Within LDA, an atomically thin sheet of P1 Si1 (space group R3m, rhombohedral) (2-layer) is found to have a conduction band minimum below the vacuum level of 4.9 eV. A neutral Se vacancy in Y8SbTe4Se3 (space group R-3m) (32-atom cell) was studied in r2SCAN, where its average displacement of first-nearest-neighbor atoms away from the defect site equals -0.035 Å and its maximum host-atom displacement equals 0.068 Å. Within PBEsol, Ag1 F1 (space group P6$_{3}$/mmc, hexagonal) is found to have an electronic density of states near the Fermi level (within about 0.2 eV) of 0.338 states/eV per atom and a mean carrier speed at the Fermi energy of 1.369 10⁵ m/s. Within PBEsol, the (10$\bar{1}$0) surface of Co1 Ge1 Mn1 (space group P$\bar{6}$2m, hexagonal) (d$_{slab}$ = 15.8 Å) is found to have an E$_{vac}$ − E$_{F}$ of 4.4 eV. Within r2SCAN, the (100) surface of Fe1 Pt4 (space group I4/m, tetragonal) (d$_{slab}$ = 9.2 Å) is found to have a magnetization M of 0.9 μ_B/atom. Ca1 N1 O2 Ta1 (space group Pmc2$_{1}$, orthorhombic) was studied in MACE-MPA-0 (machine-learned potential), where its mean atomic volume equals 13 Å³ per atom. Within HISS, Mo1 N6 Ta2 W3 (space group P3m1, trigonal) is found to have an electronic density of states near the Fermi level (within about 0.4 eV) of 0.463 states/eV per atom. Within optB88-vdW, Na substituting for Ti in B11 TiAu (space group P4/nmm) (1 in 16) (remark: doubtful: it includes the strain energy of another functional's geometry) is found to have a ΔE$_{sub}$ of 2.3 eV.